formula, case, functional, remark, result
OH-terminated amorphous SiO₂ (4.1 OH nm⁻²), "reaction [C5H9O2]* + MoCl5 → Cl* + [C5H9O2]MoCl4 at a full inhibitor layer of pivalic acid (bound by tBuCOOH + OH* → C5H9O2* + H2O; 2.8 per nm²), surface cell area 1.45 nm², p = 10 Pa", transition-state theory on optB88-vdW//r2SCAN+rVV10, not checked against measurements; an unconfirmed saddle; one patch of a glass that a learned potential made; the slab has a lower form; with estimated vibrations, Arrhenius activation energy of the reaction from the adsorbed state (400 °C) 1.05 eV; log10 of the rate constant of the reaction from the adsorbed state in s⁻¹ (400 °C) 5.3; log10 of the reverse rate constant in s⁻¹ (400 °C) 5.9; log10 of the reaction probability per collision (400 °C) -4.4
OH-terminated amorphous TiO₂ (4.1 OH nm⁻²), "reaction O-H* + Ru(tmm)(CO)3 → O-Ru(CO)3(tmm·H)* (Ru(tmm)(CO)3 = tricarbonyl(trimethylenemethane)ruthenium) at a full inhibitor layer of acetylacetone (enol) (bound by Hacac + OH* → C5H7O2* + H2O; 2.0 per nm²), surface cell area 1.46 nm², p = 10 Pa", transition-state theory on HSE06-D3(BJ)//r2SCAN+rVV10, "not checked against measurements; from a constrained structure, not a true saddle; one patch of a glass that a learned potential made; with estimated vibrations", "Arrhenius activation energy of the reaction from the adsorbed state (250 °C) 1.49 eV; log10 of the rate constant of the reaction from the adsorbed state in s⁻¹ (250 °C) -1.6; log10 of the reverse rate constant in s⁻¹ (250 °C) 5.0; log10 of the forward rate per site in s⁻¹, ignoring the reverse reaction (250 °C) -7.1"
bare Ru(0001), "reaction Ru(EtCp)2 → C14H17Ru* + H* (by C-H scission; Ru(EtCp)2 = bis(ethylcyclopentadienyl)ruthenium) at a full inhibitor layer of butanoic acid (bound by nPrCOOH → C4H7O2* + ½ H2; 6.3 per nm²), 1.57 nm² cell, gas at 10 Pa", transition-state theory on rev-vdW-DF2//r2SCAN+rVV10, "not checked against measurements; a structure isn't fully relaxed; from a constrained structure, not a true saddle; the inhibitors move aside, over an unknown barrier; with estimated vibrations", Arrhenius activation energy of the reaction from the adsorbed state (250 °C) 4.27 eV; log10 of the rate constant of the reaction from the adsorbed state in s⁻¹ (250 °C) -28.3; log10 of the reaction probability per collision (250 °C) -42.8
non-crystalline Si₃N₄ with 4.3 surface NH₂ and 4.3 surface NH per square nanometer, "reaction C5HF6O2* + H2O → Hhfac + OH* at a full inhibitor layer of hexafluoroacetylacetone (enol) (bound by Hhfac + NH2* → C5HO2F6* + NH3; 1.7 per nm²), surface cell area 1.16 nm², p = 10 Pa", transition-state theory on optB88-vdW//r2SCAN+rVV10, r2SCAN+rVV10 missed its lab check on layers' densities and losses; its edge-sharing tetrahedra may be unusually reactive; one patch of a glass that a learned potential made; the slab has a lower form, Arrhenius activation energy of the reaction from the adsorbed state (250 °C) 1.10 eV; log10 of the rate constant of the reaction from the adsorbed state in s⁻¹ (250 °C) -0.2; log10 of the reverse rate constant in s⁻¹ (250 °C) -2.4; Arrhenius activation energy of desorption of the gaseous product (250 °C) 0.94 eV; log10 of the rate constant of desorption of the gaseous product in s⁻¹ (250 °C) 8.2; log10 of the reaction probability per collision (250 °C) -13.1
OH-terminated amorphous HfO₂ (6.7 OH nm⁻²), "reaction Hf(NEtMe)4 → HfC12H32N4(H)* (in which the surface's O-H bond parts, with what it took from the surface in brackets; Hf(NEtMe)4 = tetrakis(ethylmethylamido)hafnium) at a full inhibitor layer of butylphosphonic acid (bound by BuPO3H2 + OH* → PC4H10O3* + H2O; 3.3 per nm²), less one molecule per cell,, surface cell area 1.19 nm², p = 10 Pa", transition-state theory on optB88-vdW//r2SCAN+rVV10, "not checked against measurements; from a constrained structure, not a true saddle; one patch of a glass that a learned potential made; with estimated vibrations", "Arrhenius activation energy of the reaction from the adsorbed state (250 °C) 0.01 eV; log10 of the rate constant of the reaction from the adsorbed state in s⁻¹ (250 °C) 9.3; log10 of the reverse rate constant in s⁻¹ (250 °C) 7.5; log10 of the forward rate per site in s⁻¹, ignoring the reverse reaction (250 °C) 4.1"
OH-terminated amorphous Al₂O₃ (7.2 OH nm⁻²), "reaction [C2H5S]* + Mo(CO)6 → [C2H5S]Mo(CO)5* + CO at a full inhibitor layer of ethanethiol (bound by EtSH + OH* → C2H5S* + H2O; 4.5 per nm²), surface cell area 1.11 nm², p = 10 Pa", transition-state theory on r2SCAN+rVV10, not checked against measurements; one patch of a glass that a learned potential made; the slab has a lower form; with estimated vibrations, Arrhenius activation energy of the reaction from the adsorbed state (250 °C) 1.20 eV; log10 of the prefactor of the reaction from the adsorbed state in s⁻¹ (250 °C) 12.8; log10 of the rate constant of the reaction from the adsorbed state in s⁻¹ (250 °C) 1.3; log10 of the reverse rate constant in s⁻¹ (250 °C) 8.2; log10 of the reaction probability per collision (250 °C) -11.6
pristine W(110), "reaction HfCl4 → HfCl3* + Cl* at a full inhibitor layer of N,N-dimethylaniline (bound by PhNMe2 → C8H10N* + ½ H2; 2.0 per nm²), surface cell area 1.48 nm², p = 10 Pa", transition-state theory on rev-vdW-DF2//r2SCAN+rVV10, not checked against measurements; with estimated vibrations, "Arrhenius activation energy of the reaction from the adsorbed state (250 °C) 0.22 eV; log10 of the rate constant of the reaction from the adsorbed state in s⁻¹ (250 °C) 11.0; log10 of the reverse rate constant in s⁻¹ (250 °C) 12.1; log10 of the forward rate per site in s⁻¹, ignoring the reverse reaction (250 °C) 4.0"
clean TiN(100), "reaction Ru(dmbd)(CO)3 → Ru(dmbd)(CO)2* + CO* (Ru(dmbd)(CO)3 = tricarbonyl(2,3-dimethylbutadiene)ruthenium) at a full inhibitor layer of acetic acid (bound by AcOH → C2H3O2* + ½ H2; 5.6 per nm²), surface cell area 1.78 nm², p = 10 Pa", transition-state theory on rev-vdW-DF2//r2SCAN+rVV10, "not checked against measurements; from a constrained structure, not a true saddle; its electronic state is in doubt; with estimated vibrations", Arrhenius activation energy of the reaction from the adsorbed state (250 °C) 3.47 eV; log10 of the rate constant of the reaction from the adsorbed state in s⁻¹ (250 °C) -21.7